DFT results

We ran DFT-PBEsol on the band of the Si-O stretch of OH bonded to Si (4 modes per cell) on OH/H-terminated Si(100)-(2×1) (one of each per dimer, all OH on the same side of the dimer row) (1.2 nm² supercell) and found that its intensity-weighted centroid of the harmonic frequencies is 808 cm-1. When the band of the scissor of CH2 bonded to C and Si (one mode per cell) at the reacting site after the step O-H* + Si(nPr)Cl3 → O-Si(nPr)Cl2* + HCl on α-cristobalite SiO2(101) with 4.9 single silanols per nm² (1.6 nm² cell) is calculated with rev-vdW-DF2 (remark: such values missed their lab check in r2SCAN+rVV10; the product may have lower forms), the harmonic vibrational frequency is 1383 cm-1.